Calculated properties

PBEsol gives rhombohedral CdS (R3m, #160) (uniaxial strain ∥ [1-100]: +1.5%) a calculated E_gap of 1.03 eV. As measured, unstrained CdS (P63mc) has a band gap of 2.4 eV (295 K).
HSE06+D3(BJ) gives C4H10N2S4 (P21/c) a calculated E_gap of 1.37 eV.
HSE06 predicts that trigonal BaMgAg2V2O8 (P-3, #147) (+1.6% strain along the [0001] axis, no transverse cell relaxation) has a calculated E_gap of 4.33 eV.
PBEsol predicts that Eu2AuGe (Fm-3m) (+0.75% shear strain between [001] and [110]) has a calculated E_gap of 0.00 eV.
HSE06 gives rhombohedral CdMoF6 (R-3, #148) (at the lattice parameters of MgMoF6) (remark: doubtful) a calculated E_gap of 2.23 eV.
SOGGA11-X gives RbUO3Cl (P21/m) (+3% uniaxial strain along [100]) a calculated E_gap of 6.24 eV.
HSE06+D3(BJ) predicts that triclinic C10F22 (P-1, #2) has a calculated E_gap of 7.66 eV.
HSE06 gives tetragonal Fe6Al2N (P4/mmm, #123) a calculated E_gap of 0.00 eV.
HSE06 gives tetragonal Nb5Ge3 (I4/mcm, #140) (P = 5 GPa) a calculated E_gap of 0.00 eV. When Nb5Ge3 (I4/mcm) at ambient pressure is measured, the band gap is 0 eV (a metal, no gap).
HSE06 predicts that hexagonal Lu3O (P63/mcm, #193) has a calculated E_gap of 0.00 eV.
HSE06 predicts that monoclinic PuGe2 (C2/c, #15) (uniaxial strain ∥ [001]: +1.5%) has a calculated E_gap of 0.00 eV.
HSE06 gives monoclinic Na2Se5 (C2/m, #12) a calculated E_gap of 1.12 eV.
r²SCAN+D3(BJ) predicts that monoclinic AsS2 (P21, #4) has a calculated E_gap of 1.46 eV.
r²SCAN-L gives cubic LiS2 (Pa-3, #205) a calculated E_gap of 0.00 eV.
LDA predicts that LiMnAs (P4/nmm) (-1% biaxial strain in the (100) plane) (remark: doubtful: so small a gap may close between the k-points) has a calculated E_gap of 0.03 eV.
LDA predicts that V6PtAl (Pm-3) has a calculated E_gap of 0.00 eV.
HSE06 predicts that SnCd5S3TeSe2 (Cm) has a calculated E_gap of 0.00 eV.
LDA predicts that rhombohedral Nb2CSe2 (R-3m, #166) (C2/m symmetry prior to optimization) has a calculated E_gap of 0.00 eV.
HSE06 predicts that tetragonal UNiSn5 (P4/mmm, #123) has a calculated E_gap of 0.00 eV.
GW (G0W0 from HSE06) gives monoclinic In3GaAl2Sb6 (Pm, #6) a calculated E_gap of 0.97 eV.
PBEsol predicts that tetragonal ordered Ta0.5Nb0.5Co2Mo (P-4m2, #115) (+1% (001) biaxial strain) has a calculated E_gap of 0.00 eV.
evGW@r²SCAN predicts that rhombohedral AgNCO (R3m, #160) has a calculated E_gap of 4.96 eV.
LDA gives CaCuAs (P-62m) a calculated E_gap of 0.00 eV.
r²SCAN-L predicts that tetragonal Pt5GaAs (P4/mmm, #123) (+4.5% [100]/[001] shear strain) has a calculated E_gap of 0.00 eV.